First-principles data

AlInGa4P6 (space group P3m1), 2 + 2 superlattice by DFT (PBEsol) -> hole effective mass (harmonic mean over directions) 0.323 m_e
CuPt-ordered Ga0.5Al0.5As by DFT-LDA -> hole effective mass (harmonic mean over directions) 0.219 m_e
Mg3Zn3S2Se4 (space group Pmn21), 2 + 2 superlattice by r2SCAN meta-GGA (remark: doubtful) -> hole effective mass (harmonic mean over directions) 0.463 m_e
H2CaCdO2Cl2 (space group P3m1, #156), superlattice with a 1 + 1 repeat by DFT (PBE) (remark: doubtful) -> hole effective mass (harmonic mean over directions) 1.694 m_e
ordered Cd0.25Hg0.25Zn0.5S0.5Se0.5 (space group P3m1, #156), superlattice with a 1 + 1 repeat by DFT-LDA -> hole effective mass (harmonic mean over directions) 0.174 m_e
ordered MoTe0.5S0.5Se (space group R3m, #160), superlattice with a 1 + 1 repeat by PBE+D3(BJ) -> hole effective mass (harmonic mean over directions) 0.894 m_e, Hill shear modulus 39.98 GPa, VRH Young's modulus 96.79 GPa, elastic stiffness coefficient c11 184.0 GPa, elastic stiffness coefficient c12 41.53 GPa, elastic stiffness coefficient c13 17.83 GPa
AlSbO3 (space group Pm-3m, #221) by DFT (PBEsol) -> hole effective mass (harmonic mean over directions) 0.264 m_e
ordered Cd0.25Mg0.75Se0.5S0.5 (space group Cm, #8), superlattice with a 1 + 1 repeat by TPSS -> hole effective mass (harmonic mean over directions) 0.596 m_e
ordered GeSe0.5S0.5 (space group Pmc2_1, #26) by revPBE -> hole effective mass (harmonic mean over directions) 0.434 m_e
BaSrO4 (space group Pmmn), 2 + 2 superlattice by DFT (PBEsol) (remark: doubtful) -> hole effective mass (harmonic mean over directions) 2.960 m_e
α-cesium lead chloride by DFT (PBEsol) -> hole effective mass (harmonic mean over directions) 0.177 m_e
ordered Sc0.5In0.5N (space group P3m1, #156), superlattice with a 1 + 1 repeat by revPBE (remark: doubtful) -> hole effective mass (harmonic mean over directions) 0.597 m_e
LiScSeS (space group P3m1), 4 + 4 superlattice by DFT (PBE) -> hole effective mass (harmonic mean over directions) 0.807 m_e
half-Heusler ZrNiGe (space group F-43m) by DFT (PBEsol) -> hole effective mass (harmonic mean over directions) 0.597 m_e, Hill shear modulus 86.57 GPa, VRH Young's modulus 218.3 GPa, elastic stiffness coefficient c11 269.4 GPa, elastic stiffness coefficient c12 93.43 GPa, elastic stiffness coefficient c44 85.64 GPa
ordered Zn0.5Cd0.5Te (space group P3m1, #156), superlattice with a 2 + 2 repeat by GLLB-SC -> hole effective mass (harmonic mean over directions) 0.235 m_e
GeZrO4 (space group Pc) by DFT (PBEsol) (remark: doubtful) -> hole effective mass (harmonic mean over directions) 3.040 m_e
ordered Cd0.25Mg0.75S (space group Cm, #8) by TPSS -> hole effective mass (harmonic mean over directions) 0.657 m_e
cubic AlLaO3 (space group Pm-3m) by DFT (PBEsol) (remark: doubtful) -> hole effective mass (harmonic mean over directions) 0.891 m_e
ordered Al0.25In0.5Ga0.25N (space group Pm, #6), superlattice with a 2 + 2 repeat by DFT (PBE) -> hole effective mass (harmonic mean over directions) 0.282 m_e
2H-copper gallium oxide by DFT (PBEsol) (remark: doubtful) -> hole effective mass (harmonic mean over directions) 3.422 m_e
ordered Rb0.5Na0.5HO (space group Pm, #6) by PBEsol+D3(BJ) (remark: doubtful) -> hole effective mass (harmonic mean over directions) 1.544 m_e
ordered BaZr0.5Ti0.5O3 (space group P4/mmm, #123), superlattice with a 1 + 1 repeat by GLLB-SC (remark: doubtful) -> hole effective mass (harmonic mean over directions) 1.506 m_e
ScYInGaN4 (space group R3m, #160), superlattice with a 1 + 1 repeat by AM05 -> hole effective mass (harmonic mean over directions) 0.615 m_e
ordered In0.75Ga0.25Te0.5S0.5 (space group P3m1, #156) by r2SCAN+D3(BJ) -> hole effective mass (harmonic mean over directions) 0.339 m_e
SiC (silicon carbide) (space group P-6m2, #187) by GFN1-xTB (tight binding) (remark: doubtful) -> hole effective mass (harmonic mean over directions) 1.716 m_e; vs measured: SiC (6H, P63mc): hole mass = 1 m_e (p-type, Hall measurements)
ScCdInC2 (space group P-4m2) by DFT (PBE) -> hole effective mass (harmonic mean over directions) 0.867 m_e
CsAgO (space group Cmcm, #63) by r2SCAN+D3(BJ) -> hole effective mass (harmonic mean over directions) 0.708 m_e
ordered ZnSe0.5Te0.25S0.25 (space group Pm, #6), superlattice with a 2 + 2 repeat by DFT (PBEsol) -> hole effective mass (harmonic mean over directions) 0.275 m_e
SrTiO3 (strontium titanate) (space group P4mm, #99) by mBJ (remark: doubtful) -> hole effective mass (harmonic mean over directions) 1.401 m_e
AlGaN2 (space group P-4m2), 4 + 4 superlattice by PBEsol+D3(BJ) -> hole effective mass (harmonic mean over directions) 0.719 m_e
Bi2ScAlO6 (space group R3), 2 + 2 superlattice by DFT (PBEsol) (remark: doubtful) -> hole effective mass (harmonic mean over directions) 2.215 m_e
SiGeN2O (space group Cm, #8), superlattice with a 1 + 1 repeat by PBE+D3(BJ) (remark: doubtful) -> hole effective mass (harmonic mean over directions) 3.106 m_e